Simulation summary

At the rev-vdW-DF2 level, Ti_3 cluster on 1L-MoS2 (lowest form found, unreacted with the surface) (remark: the same calculation in r2SCAN+rVV10 missed its lab check; rests on an intact structure that is metastable against reacting with the surface) shows a binding energy per atom against isolated adatoms (positive if bound) of 1.38 eV, an energy to detach one atom as an isolated adatom of 2.85 eV, an energy per atom relative to the bulk metal of 1.29 eV and a binding energy per atom against free atoms (positive if bound) of 4.09 eV.
According to rev-vdW-DF2, subsurface interstitial S under the Rh(111) surface (1.8 S atoms/nm², most stable site 2.15 to 4.3 Å deep) has a vibrational frequency of S in the fixed host (lowest of three modes) of 440 cm⁻¹, a vibrational frequency of S in the fixed host (middle of three modes) of 440 cm⁻¹ and a vibrational frequency of S in the fixed host (highest of three modes) of 484 cm⁻¹.
According to optB88-vdW//r2SCAN+rVV10, the reaction Hf(NO3)4 → HfN4O12* (with its ring open) at a full inhibitor layer of bis(dimethylamino)dimethylsilane (bound by SiMe2(NMe2)2 → SiC4H12N* + C2H6N*; 1.3 per nm²) on clean W(110) (1.48 nm² cell) (remark: not checked against measurements; a product has no bond to the surface, and might desorb; other bonds change too) has a reaction energy (from the separated reactants to the adsorbed products) of -9.98 eV.
At the r2SCAN ΔSCF on r2SCAN+rVV10 geometries level, a surface O atom (bonded to H and 3 Hf; 1.1 Å below the adsorbate-free surface's top heavy atom) beside intact adsorbed acetylacetone (enol) on hydroxylated monoclinic HfO2(-111) surface (2.3 terminal OH/nm², 2.3 bridging OH/nm²) (coverage 0.76 per nm²) (remark: its lab check passed, but had no case like this; at best metastable, as a reacted form is lower; a bond of the surface opens) shows a core-level O 1s binding energy (from the vacuum level of the adsorbate-free surface, calibrated to one measured line) of 537.39 eV, a core-level O 1s binding-energy shift (relative to the substrate's own line) of 2.18 eV, an initial-state part of the O 1s shift (relative to the substrate's own line) of 1.20 eV and a final-state (screening) part of the O 1s shift (relative to the substrate's own line) of 0.98 eV.
At the HSE06 (relaxed in HSE06) level, an O vacancy in amorphous In-Ga-Zn oxide (In:Ga:Zn = 4:2:3) (168-atom sample no. 1, Fermi level at the conduction band minimum, against ½O2) (remark: a learned potential made the glass; not checked against measurements) shows a lowest formation energy plus long-range migration barrier (charge +2) of 3.60 eV.
At the rev-vdW-DF2 level, the reaction CO2* → CO* + O* on Si-terminated CoSi2(111) precovered with 3.6 CO per nm² (1.12 nm² cell) shows a O-C distance in the transition state (breaking bond) of 1.84 Å, a magnitude of the transition state's imaginary frequency (rigid slab) of 27 cm-1, a net Bader charge on the adsorbate in the transition state of -1.49 e and a zero-point correction to the forward barrier of -0.06 eV.
At the r2SCAN+rVV10 level, SiMe2(NMe2)2 adsorbed on bare bixbyite In2O3(111) (coverage 0.56 per nm², intact) shows a net Bader charge on the adsorbate of 0.15 e and a vacuum level shift on adsorption of -0.90 eV.
According to PBEsol + Boltzmann transport with a constant relaxation time, CuAu3 [Pm-3m] (r2SCAN structure) (remark: the same calculation in r2SCAN missed its lab check on Hall coefficients for a constant mean free path) has an ordinary weak-field Hall coefficient at 295 K (negative if electron-like) of -0.672 ×10⁻¹⁰ m³/C.
According to rev-vdW-DF2, As on N's site in free-standing monolayer h-BN (remark: depends on the cell's size; a lower bound, as the guest's own compounds aren't counted; not checked against measurements) has a formation energy when neutral (B-rich, with As from solid As) of 2.31 eV and a formation energy when neutral (N-rich, with As from solid As) of 4.86 eV.
At the LAK level, an O vacancy in a stack of orthorhombic Hf0.5Zr0.5O2 between TiN(111) electrodes with 5.6 more O per nm² (1.3 Å from the electrode's outer plane at interface 2, at a site bonded to 3 Ti + 1 Zr, 6.3×10¹³ per cm²) (remark: one site in one model; the oxide holds a little charge at the Fermi level; only its sign was checked against measurements) shows a shift of the electron barrier (positive if the effective work function rises) of 0.02 eV.
According to PBE0-D3(BJ)//ωB97X-D3(BJ), the gas-phase dissociative ionization e⁻ + C(OH) → C⁺ + OH + 2 e⁻ (remark: not checked against measurements) has a thermochemical threshold energy at 0 K of 17.15 eV.
At the ωB97M-V//ωB97X-D3(BJ) level, the gas-phase DEA reaction SnOBr + e⁻ → SnO⁻ + Br (remark: not checked against measurements) shows a thermochemical threshold energy at 0 K of 0.75 eV.
According to r2SCAN molecular dynamics, the recoil ejection of SiF from the surface of dimerized Si(100) (2×1) carrying 6.8 F atoms/nm² on former Cl sites of an adlayer of one Cl per dimer atom (kick along the outward normal to the group SiF as a whole, which has 3 Si-Si bonds to the surface and whose Si lies 1.51 Å below the highest atom, 1.18 nm² cell at 0 K, one trajectory after a recoil of 8.553 eV) has a magnetic moment within the SiF's atomic spheres (at 101.88 fs) of 0.16 μB and a magnetic moment within the SiF's atomic spheres (at 124.66 fs) of 0.20 μB.
At the LDA level, the polar o-phase of Hf0.5Zr0.5O2 (Pca2₁) ((101) film at 0% biaxial strain, one quasi-random Hf16Zr16O64 cell, single domain, axis 1 the long one and 3 along the polarization as counted from fluorite) (remark: not checked against measurements) shows an elastic constant C11 of 419 GPa, an elastic constant C22 of 407 GPa, an elastic constant C33 of 388 GPa, an elastic constant C23 of 137 GPa, an elastic constant C13 of 133 GPa and an elastic constant C12 of 171 GPa.
According to PBE0-D3(BJ)//ωB97X-D3(BJ), the gas-phase reaction H2O + Si(OCH3)(OSiH3)3 → CH3OH + Si(OH)(OSiH3)3 (second reactant: a molecular model of a methoxy group; surface modeled: silica) (remark: not checked against measurements) has a reaction enthalpy at 298 K of 4.8 kJ/mol.
At the harmonic transition-state theory on r2SCAN+rVV10//rev-vdW-DF2 level, the reaction SiH3Br* → SiH2Br* + H* on Si-terminated hexagonal MoSi2(10-11) (remark: the same calculation in rev-vdW-DF2 missed its lab check on barriers; the saddle is mainly another motion than the bond's breaking; further bonds break past the saddle) shows a log10 of the forward rate constant in s⁻¹ (200 °C) of 9.7, a log10 of the forward rate constant in s⁻¹ (300 °C) of 10.1, a log10 of the forward rate constant in s⁻¹ (400 °C) of 10.3, a log10 of the backward rate constant in s⁻¹ (300 °C, per site at unit coverages) of 2.2 and a log10 of the reaction probability per collision from the gas (300 °C) of -2.1.
At the PBE0-D3(BJ) level, the gas-phase reaction Se(OtBu)2 → Se(OtBu) + OtBu shows a Se-O distance to the leaving ligand in the reactant of 1.778 Å, a total Wiberg-Mayer bond order to the leaving ligand of 0.88, a relaxed force constant of the bond that breaks of 344 N/m, a Bader charge on the leaving ligand in the reactant of -0.48 e and an electronic dissociation energy to unrelaxed fragments of 251 kJ/mol.
According to ωB97M-V//ωB97X-D3(BJ), gaseous (CH3)2CC(O)OH (remark: not checked against measurements) has an adiabatic electron affinity of 1.32 eV.
At the PBEsol level, Gd-doped wurtzite AlN with Gd on 33.3% of cation sites ((0001) film at +2% biaxial strain, one quasi-random Al32Gd16N48 cell) (remark: the same calculation in HSE06 missed its lab check; 4f levels left out) shows a theoretical band gap (counting any defect levels) of 2.36 eV.
According to HSE06+rVV10 on r2SCAN+rVV10 geometries, a single V atom on free-standing graphene with a three-atom vacancy (remark: the same calculation in r2SCAN+rVV10 missed its lab check) has a binding energy (at its deepest site, against the free atom, positive if bound) of 7.03 eV and an energy relative to an adatom on the pristine sheet (at its deepest site) of -6.27 eV.
At the r2SCAN level, an C guest atom in an interstitial hole of the asymmetric 64° (8 -9 1 12)/(3 2 -5 -18) grain boundary of A3 (hcp) Ru (site ranked 9 of 106 from the most stable by a learned potential, 0.8 solute atoms per nm²) (remark: not checked against measurements) shows a segregation energy from its most stable site in bulk Ru (negative if bound) of -1.44 eV.
According to LDA, a single MoS2 layer (BcB) between a lower WS2 layer (AbA) and an upper WS2 layer (CbC) (sites lettered from the bottom, anions in capitals, strained to a common lattice) (remark: not checked against measurements) has a valence band maximum relative to the vacuum above of -5.438 eV and a conduction band minimum relative to the vacuum above of -4.406 eV.
According to r2SCAN+rVV10, the etch step (*Ge)(*Si)SiCl2 + HCl(g) → (*Ge)SiCl3 + *SiH (HCl breaking the Si-Si back bond; once the site has reacted with 1 Cl2) on Cl-terminated Si0.5Ge0.5(100)-(2×1) surface with one Cl per dimer atom (1.22 nm² cell) (remark: not checked against measurements; includes the strain of a crowded layer; one random arrangement of the alloy) has an adsorption energy before reaction (negative if bound) of -0.17 eV and a reaction energy (from the separated reactants to the product) of -1.13 eV.
At the HSE06 level, Pca2₁ ZrO2 with In on 6.25% and Nb on 6.25% of the cation sites (stress-free, one quasi-random Zr28In2Nb2O64 cell) shows a mean static permittivity (at fixed strain) of 25.6, a static permittivity along the long axis a (at fixed strain) of 21.2, a static permittivity along b (at fixed strain) of 27.9 and a static permittivity along the polar axis c (at fixed strain) of 27.7.